First-principles data

1. MgO (Fm-3m), interstitial H, charge +1, C3v symmetry, local vibrational mode: the highest of 2, mainly a stretch of O-H: RPBE at r2SCAN's lattice harmonic wavenumber 3318 cm-1
2. reaction CH2CHCHC* → CHCHCHC* + H* on Si-terminated ZrSi2(021) (axes c < a < b): rev-vdW-DF2 (remark: not checked against measurements) reaction energy (each species adsorbed separately) -0.12 eV
3. an intermediate of the gas-phase ligand exchange MoOF4 + AlH(CH3)2 → MoH(O)F3 + Al(CH3)2F, singlet, with both the old and the new bonds: ωB97X-V Mo-Al distance (additional bond between the two reactants) 3.08 Å, Mo-Al Mayer bond order (additional bond between the two reactants) 0.13, total Hirshfeld charge on the first reactant's atoms -0.10 e
4. Ni(CH3NC(CH3)NCH2)(Me-amd) adsorbed on Ni/Si-terminated NiSi(111), Me-amd: N,N'-dimethylacetamidinate: rev-vdW-DF2 (remark: this method missed its lab check) formation energy (against Ni(s), CH4(g), NH3(g) and H2(g)) 5.15 eV
5. surface reaction MoCl5_ads → MoCl4_ads + Cl_ads on single-crystal Mo(321): optB88-vdW//rev-vdW-DF2 (remark: this method puts whole depositions too far uphill) reaction energy (each species adsorbed separately) -1.25 eV
6. HCl/In2O3(111) (bixbyite phase, coverage 6.8 nm⁻², clean starting surface), reaction HCl(g) → HCl(surface, split or whole), cell area 1.78 nm²: rev-vdW-DF2//r2SCAN+rVV10 (remark: not checked against measurements; a rebuilt layer, which a real surface needn't reach) mean reaction energy (from zero up to this coverage) -1.42 eV, mean reaction energy (from 5.1 per nm² up to this coverage) -1.02 eV
7. gas-phase reaction Mo(CO)5(N2) → Mo(CO)5 + N2: a collision-limit estimate on PBE0-D3(BJ) (remark: not checked against measurements) log10 of an upper bound on the high-pressure rate constant in s⁻¹ (200 °C) 7.9, log10 of an upper bound on the high-pressure rate constant in s⁻¹ (300 °C) 9.6, log10 of an upper bound on the high-pressure rate constant in s⁻¹ (400 °C) 10.8
8. amorphous InGaZnO4, Ga atom (bonded to 4 O; 3.44 Å from the defect) at an O vacancy (charge +2; the missing O was bonded to 1 In, 1 Ga and 2 Zn; nearest metals Zn at 1.9 Å, Ga at 2.4 Å, Zn at 2.5 Å, In at 2.6 Å and Ga at 3.4 Å): DFT-r2SCAN (remark: such values missed their lab check; a learned potential made the glass; includes a lasting rearrangement of the glass) quadrupole coupling C_Q of ⁷¹Ga 11.8 MHz, field-gradient asymmetry η 0.83
9. hexagonal ruthenium (P63/mmc), interstitial H atom (H_i): DFT-r2SCAN (remark: not checked against measurements) formation energy relative to that of H's most stable site 0.00 eV
10. gas-phase O2CH fragmenting into HCO and atomic oxygen, parent molecule: the neutral radical of the formato ligand: r2SCAN-D4//ωB97X-D3(BJ) (remark: not checked against measurements) bond dissociation energy at 0 K 4.59 eV
11. hydrogenated amorphous silicon nitride (SiN:H) with 20% H (modelled as Si44N62H26), reaction Si-H + HF → Si-F + H2 of one molecule with one Si-H bond, at one 1.47 Å bond picked as typical, with the attacked Si bonded to H at 1.47, N at 1.74, N at 1.75 and N at 1.77 Å, and the leaving H to 1 Si: rev-vdW-DF2 on r2SCAN+rVV10 geometries (remark: the same calculation in r2SCAN+rVV10 missed its lab check on reaction energies; the glass is a bond-switching model) reaction energy (from the free gas and the empty glass, with the by-product removed to the gas, negative if favourable) -1.35 eV
12. T-phase (P42/nmc) Hf0.5Zr0.5O2 (100) film with 8 layers of metal ions and vacuum on both sides, 3.6 x 3.6 x 5.2 Å reference cell for hkl, interleaved Hf and Zr planes, top and bottom surfaces each with 3 H2O adsorbed per 37 Å² cell: PBEsol on r2SCAN+rVV10 geometries (remark: the same calculation in r2SCAN+rVV10 missed its lab check; it may have no barrier to the lower form; rough, as the bare film leaves this phase; only metastable) energy change from the bare film (per H2O taken up, negative if favorable) -1.167 eV